According to DFT (r2SCAN), Hf(HPO3)2 [P-3m1] has a ρ of 3.93 g/cm³, an energy relative to the most stable decomposition products of -17 meV atom⁻¹ and a cohesive energy E_c of 5.50 eV per atom.
According to DFT (r2SCAN), the (20-3) surface of HfZr2 [C2/m] has a surface energy per unit area of 1.94 J/m².
According to DFT (r2SCAN), NbAu5Cd [Cm] has a ρ of 15.89 g/cm³, a cohesive energy E_c of 3.64 eV per atom and an electronic DOS g(E_F) of 0.40 per eV per atom.
According to DFT (PBE), H3CO–Si–NH–Si–Cl dimers at +1.5% strain has a sum of the strain and steric energies of 0.27 eV per dimer.
According to band alignment in G0W0 (on r²SCAN's bands), an ordered TlIn0.5Ga0.5F3(100) slab [Fm-3m] has an E_vac − E_VBM at the G0W0 level of 6.32 eV and a depth of the G0W0 conduction band minimum below the vacuum level at the most stable surface of 2.32 eV.
According to DFT (r2SCAN), KW2As2 [I4/mmm] has a ρ of 8.25 g/cm³, an energy relative to the most stable decomposition products of 62 meV atom⁻¹, a cohesive energy E_c of 4.74 eV per atom and an electronic DOS g(E_F) of 0.11 per eV per atom.
According to DFT (r2SCAN), a RhSn4(01-12) slab [P3121] has an electron work function of 4.33 eV.
According to DFT (r2SCAN), a Pt2Si3(0001) slab [P63/mmc] has a surface energy per unit area of 1.29 J/m².